DFT results

MACE-MPA-0 (machine-learned potential) run on iron iridium cobalt germanide (Fe4IrCoGe2) [P-4m2, #115] finished: Hill shear modulus = 68.99 GPa, Young's modulus (Voigt–Reuss–Hill average) = 186.0 GPa, elastic stiffness coefficient c11 = 323.5 GPa, elastic stiffness coefficient c12 = 104.8 GPa, elastic stiffness coefficient c13 = 181.0 GPa, elastic stiffness coefficient c33 = 253.3 GPa
SevenNet-l3i5 (machine-learned potential) run on VZnCd2In3 [C2/m] finished: Hill shear modulus = 10.81 GPa, Young's modulus (Voigt–Reuss–Hill average) = 29.97 GPa, Poisson's ratio (Hill) = 0.386, longitudinal wave speed c_L in a polycrystal = 2.834 km/s, transverse acoustic velocity v_T in polycrystalline form = 1.222 km/s, Θ_D (elastic) = 145.7 K
rev-vdW-DF2 run on Mn2GeBr6 [P-31m, #162] finished: Hill shear modulus = 10.49 GPa, Young's modulus (Voigt–Reuss–Hill average) = 26.88 GPa, elastic stiffness coefficient c11 = 52.54 GPa, elastic stiffness coefficient c12 = 16.77 GPa, elastic stiffness coefficient c13 = 9.36 GPa, elastic stiffness coefficient c33 = 24.22 GPa
GGA-PBEsol run on calcium bismuth hafnium oxide (CaBi2HfO6) [R3, #146] finished: Hill shear modulus = 34.63 GPa, Young's modulus (Voigt–Reuss–Hill average) = 92.97 GPa, elastic stiffness coefficient c11 = 176.1 GPa, elastic stiffness coefficient c12 = 119.0 GPa, elastic stiffness coefficient c13 = 58.04 GPa
SevenNet-0 (machine-learned potential) run on hafnium selenide (Hf5Se4) [I4/m, #87] finished: Hill shear modulus = 18.91 GPa, Young's modulus (Voigt–Reuss–Hill average) = 52.38 GPa, elastic stiffness coefficient c11 = 87.31 GPa, elastic stiffness coefficient c12 = 76.17 GPa, elastic stiffness coefficient c13 = 57.93 GPa, elastic stiffness coefficient c33 = 130.3 GPa
PET-MAD-S 1.6+D3(BJ) (machine-learned potential) run on AtIBr2 [Cmc21, #36] (remark: doubtful: it relaxed to a cell whose proportions differ from the given one's by over 8%) finished: Hill shear modulus = 3.08 GPa, Young's modulus (Voigt–Reuss–Hill average) = 7.99 GPa, Poisson's ratio (Hill) = 0.296
PET-OMAD-S (machine-learned potential) run on Pt4In3Sn intermetallic [I4/mmm, #139] (remark: doubtful: this method may have relaxed the cell to another structure than the given one) finished: Hill shear modulus = 22.20 GPa, Young's modulus (Voigt–Reuss–Hill average) = 63.36 GPa
MACE-MPA-0 (machine-learned potential) run on Li3AsS3Te [R3m, #160] finished: Hill shear modulus = 6.84 GPa, Young's modulus (Voigt–Reuss–Hill average) = 17.24 GPa, elastic stiffness coefficient c11 = 24.46 GPa, elastic stiffness coefficient c12 = 8.97 GPa, elastic stiffness coefficient c13 = 7.13 GPa, elastic stiffness coefficient c33 = 15.52 GPa
SOGGA run on BaLaPt [P4/nmm] finished: Hill shear modulus = 9.08 GPa, Young's modulus (Voigt–Reuss–Hill average) = 25.36 GPa, elastic stiffness coefficient c11 = 62.00 GPa, elastic stiffness coefficient c12 = 25.48 GPa, elastic stiffness coefficient c13 = 32.85 GPa, elastic stiffness coefficient c33 = 58.78 GPa
PET-OMat-S (machine-learned potential) run on Ni3Cu7 intermetallic [C2/m, #12] finished: Hill shear modulus = 61.21 GPa, Young's modulus (Voigt–Reuss–Hill average) = 163.0 GPa, Poisson's ratio (Hill) = 0.332, longitudinal wave speed c_L in a polycrystal = 5.189 km/s, transverse acoustic velocity v_T in polycrystalline form = 2.604 km/s, Θ_D (elastic) = 386.1 K
rVV10 run on PbFBr [Cmcm, #63], unrelaxed symmetry: Cmcm finished: Hill shear modulus = 9.40 GPa, Young's modulus (Voigt–Reuss–Hill average) = 24.80 GPa, Poisson's ratio (Hill) = 0.319, longitudinal wave speed c_L in a polycrystal = 2.382 km/s, transverse acoustic velocity v_T in polycrystalline form = 1.229 km/s
rigid-ion Morse (force field) run on Al4SiO8 [C2/m, #12] finished: Hill shear modulus = 100.1 GPa, Young's modulus (Voigt–Reuss–Hill average) = 258.0 GPa, Poisson's ratio (Hill) = 0.288, longitudinal wave speed c_L in a polycrystal = 9.603 km/s, transverse acoustic velocity v_T in polycrystalline form = 5.237 km/s, Θ_D (elastic) = 828.8 K